With HLE17, we obtain for NiAs-type NbS [P63/mmc] (+3% uniaxial strain along [1-100], other dimensions held) an electronic density of states near the Fermi level (within about 0.2 eV) of 0.756 states/eV per atom and a ⟨vF⟩ of 4.791 10⁵ m/s.